DFT results

Calculations on orthorhombic CaNiAl4 (Pmma, orthorhombic) with r²SCAN yield a stiffness coefficient c11 of 166 GPa, a stiffness coefficient c12 of 51.9 GPa, a stiffness coefficient c13 of 30.2 GPa, a stiffness coefficient c22 of 175 GPa, a stiffness coefficient c23 of 45.8 GPa and a stiffness coefficient c33 of 128 GPa.
With r2SCAN+rVV10, we obtain for monoclinic CsK2CeI8 (P2/m, monoclinic) a μ_Ce of 0.38 Bohr magnetons.
Calculations on monoclinic Ra2Cu2NpSe5 (C2/m, monoclinic) with r2SCAN+rVV10 yield an abs(m_spin) on Np (SOC) of 2.97 Bohr magnetons.
Calculations on rhombohedral Ta2NbFe9 (R-3m, rhombohedral) with r²SCAN yield a shortest Fe–Fe distance of 2.38 Å, a nearest-neighbour bond length d(Ta–Fe) of 2.75 Å and a nearest-neighbour bond length d(Nb–Fe) of 2.77 Å.
Calculations on monoclinic Hf5Sb (C2/m, monoclinic) with r²SCAN yield a ΔEf of -0.22 eV/atom.
Calculations on orthorhombic Sr6Au5Sn (Immm, orthorhombic) with r²SCAN yield a mean Bader charge on strontium atoms of 1.36 e, a mean Bader charge on gold atoms of -1.33 e and a mean Bader charge on tin atoms of -1.51 e.
Calculations on orthorhombic Cr3IrB3 (Cmcm, orthorhombic) with r²SCAN yield a ΔEf of -0.29 eV/atom.
With r²SCAN, we obtain for LaIrSn3 (I4mm) an atomic volume of 25.3 Å^3/atom.